formula, space group, system, experiment, functional, result
IrCo2Ag, P3m1, -, -, DFT (PBE), D(E) averaged from about 0.2 eV below to about 0.2 eV above EF 0.873 states/eV per atom; average electron speed at the Fermi level 3.333 10⁵ m/s; DOS spin polarization near EF -16.67 %; largest local magnetic moment (spin contribution) 1.750 μ_B; direction-averaged Drude plasma frequency 5.403 eV; free-carrier plasma energy in the ab plane 6.107 eV
AgCrZrSe4, P2/m, -, -, DFT (PBE), largest local magnetic moment (spin contribution) 2.758 μ_B
rock-salt TlBr, Fm-3m, -1.2% uniaxial strain along [001], "unstrained TlBr (CsCl type, Pm-3m): electronic permittivity 5.41", DFT (PBEsol), lowest optical phonon frequency at Γ (imaginary shown as negative) 57.51 cm⁻¹; ε∞ (isotropic average) 5.444
TiReSSe3, P3m1, on the lattice of NbReSSe3, -, DFT (r2SCAN), net magnetization 0.11 μB per atom
TlIn2P3, P3m1, +1.5% uniaxial strain along [1-100], -, PBE+D3(BJ), volume per atom 26.6 A^3/atom
K2GeF6, P-3m1, +1% uniaxial strain along [0001], -, HSE06@PBE, "calculated direct gap Eg,dir 8.469 eV"
AuAlSTe, R3m, -, -, PET-OMAD-S (machine-learned potential), modulus of rigidity (Hill average) 14.13 GPa; Young's modulus (Voigt–Reuss–Hill average) 38.78 GPa; elastic tensor component C11 103.2 GPa; elastic tensor component C12 67.05 GPa; elastic tensor component C13 22.55 GPa; elastic tensor component C33 60.73 GPa
InScZnO4, R3m, "+2% uniaxial strain along [11-20], other dimensions held", -, DFT (LDA), average nearest-neighbour interatomic distance 2.018 Å; minimum distance from Sc to its nearest neighbors 1.963 Å; longest Sc–X distance (X = first-shell neighbor) 2.117 Å
ordered Ga0.25Al0.75As, P2/m, -, -, PBE+D3, D(E) averaged from about 0.2 eV below to about 0.2 eV above EF 0.309 states/eV per atom
ordered GaP0.5As0.5, Ima2, -, -, DFT (PBEsol), ρ_calc 4.773 g/cm3; average nearest-neighbour interatomic distance 2.381 Å; lattice parameter a 7.845 Å; lattice parameter b 7.846 Å; lattice constant c 11.09 Å
Ti3VSi2Ge2, Pmmm, -, -, PET-MAD-S 1.6 (machine-learned potential), volume per atom 14.8 A^3/atom
HfNbCN, P2_1/m, -, -, DFT (PBE), D(E) averaged from about 0.4 eV below to about 0.4 eV above EF 0.328 states/eV per atom